Calculated properties

At the rev-vdW-DF2 level, a 3-atom Sb cluster on bare Ge(100), with buckled dimers (p(2×2)) (lowest form found, unreacted with the surface) (remark: the same calculation in r2SCAN+rVV10 missed its lab check) shows a cohesive energy per atom of the adsorbed cluster, including its bonding to the surface, vs. free atoms (positive = bound) of 3.03 eV. At the HSE06+D3(BJ)//r2SCAN+rVV10 level, a 2-atom Fe cluster on bare GaN(10-10) (lowest form found, unreacted with the surface) (remark: the same calculation in r2SCAN+rVV10 missed its lab check) shows a cohesive energy per atom of the adsorbed cluster, including its bonding to the surface, vs. free atoms (positive = bound) of 2.40 eV. According to DFT (PBEsol), Pt_2 on β-Si₃N₄(101̄0) (4.5 NH₂ nm⁻² and 4.5 NH nm⁻²) (lowest-lying isomer found, unreacted with the support) (remark: the same calculation in r2SCAN+rVV10 missed its lab check; may include a change of the surface itself; a lower flat form between the capping groups may have been missed; the program warned about an electronic state) has a cohesive energy per atom of the adsorbed cluster, including its bonding to the surface, vs. free atoms (positive = bound) of 3.58 eV. According to rev-vdW-DF2, Sn5 supported on trimethylsilylated α-cristobalite SiO₂(101) with OSiMe3 and OH surface densities of 2.4 and 2.4 nm⁻², respectively (lowest-lying isomer found, unreacted with the support) (remark: the same calculation in r2SCAN+rVV10 missed its lab check; may include a change of the surface itself; the program warned about an electronic state) has a cohesive energy per atom of the adsorbed cluster, including its bonding to the surface, vs. free atoms (positive = bound) of 2.57 eV. According to DFT (PBEsol), an adsorbed Nb5 cluster on the basal plane of monolayer 1T-HfS₂ (lowest-lying isomer found, unreacted with the support) (remark: the same calculation in r2SCAN+rVV10 missed its lab check; the program warned about an electronic state) has a cohesive energy per atom of the adsorbed cluster, including its bonding to the surface, vs. free atoms (positive = bound) of 6.04 eV.